gaseous Te(SH)⁻ (singlet, anion of: (sulfanyl)tellurium) was studied in ωB97X-D3(BJ), where its Te–S interatomic distance equals 2.438 Å.